monoclinic HfO2(010) with platinum(111) top and bottom electrodes, Hf atom (bonded to 5 O at 1.99 to 2.25 Å, 1 F at 2.11 Å and 1 Pt at 3.20 Å; bonded to the added F; 3.0 Å into the monoclinic HfO2(010) from the electrode's outer plane) at F on O's site (2.4 Å into the monoclinic HfO2(010) from the electrode's outer plane) in a stack by r2SCAN ΔSCF (remark: atoms' shifts narrowly missed their lab check; one small model of the interface; the shift's zero is unsure by a few tenths of an eV; the frozen core made Hf's shifts 21% too large in test molecules) -> core-level Hf 4f binding-energy shift (relative to the mean line 3 to 5.5 Å from the metal in the monoclinic HfO2(010) without the defect) 0.07 eV